DFT results

Task: estimate the optB88-vdW result for Sb substituting for Mo in TaMoS4 in P-6m2 (1 in 4) (remark: doubtful: it includes the strain energy of another functional's geometry).
Answer: substitution energy 5.05 eV

Q: What does DFT-PBE give for a Cd_{Li} center in Zn3LiSbO6 in R-3c (substitution level 1/4)?
A: The substitution energy is 3.17 eV.

Q: What does DFT (LDA) give for a Sn_{Ge} center in GeSb2S2Te2 in R3m (substitution level 1/4)?
A: The substitution energy is -0.29 eV.

Task: estimate the DFT-PBE result for B substituting for Al (site 2 of 2) in dhcp Al in P63/mmc (1 in 36).
Answer: substitution energy 2.03 eV

Task: estimate the PET-MAD-S 1.6 (machine-learned potential) result for a vanadium-on-W substitution (next to 10 Si) in ordered WGe0.5Si1.5 in Cmmm (substitution level 1/8).
Answer: substitution energy -0.41 eV

Task: estimate the PBE+D3 result for a Ge_{Sb} center (next to 3 Se and 3 Te) in Sb2SeTe2 in R3m (substitution level 1/14) (remark: doubtful: it includes the strain energy of another functional's geometry).
Answer: substitution energy 0.24 eV

Task: estimate the PBE+D3(BJ) result for a Br_{Se} center (site 1 of 3) in ordered GaTe0.25Se0.75 in P3m1 (+2.4% (0001) epitaxial strain, dopant fraction 1/12) (remark: doubtful).
Answer: substitution energy 0.58 eV

Task: estimate the DFT-PBEsol result for Sn substituting for As (site 1 of 8) in InGa3As4 in Cm (1 in 24).
Answer: substitution energy 1.34 eV

Q: What does DFT-PBEsol give for Zn substituting for Na in NaLiNb2O6 in R3 (1 in 4) (remark: doubtful: it includes the strain energy of another functional's geometry)?
A: The substitution energy is 2.23 eV.

Task: estimate the DFT-PBEsol result for an O_{N} center (3-fold site) in GaB2N3 in Imm2 (substitution level 1/15).
Answer: substitution energy 0.57 eV

Task: estimate the DFT-PBE result for a P_{S} center in LaCsS2 in R-3m (substitution level 1/14).
Answer: substitution energy 3.21 eV

Q: What does PET-OMat-S (machine-learned potential) give for Al substituting for Cd in Cd2Sn2AsP3 in C2 (1 in 8)?
A: The substitution energy is -0.45 eV.

Task: estimate the DFT-r2SCAN result for a Ge_{Si} center (next to 3 Mo, 5 Si and 2 W) in MoW2Si6 in Fmmm (substitution level 1/18).
Answer: substitution energy 0.72 eV

Task: estimate the DFT (LDA) result for Bi substituting for Te (site 1 of 2) in a sheet of GeSb2Se2Te2 (1 in 8) (remark: doubtful: it includes the strain energy of another functional's geometry).
Answer: substitution energy 0.69 eV

Q: What does MACE-MPA-0 (machine-learned potential) give for a Cd_{In} center (next to 4 As) in GaIn2PAs2 in Imm2 (substitution level 1/10)?
A: The substitution energy is 0.28 eV.

Task: estimate the DFT-PBEsol result for an As_{C} center (site 2 of 2) in Si3CGe2 in Cm (substitution level 1/6).
Answer: substitution energy -0.77 eV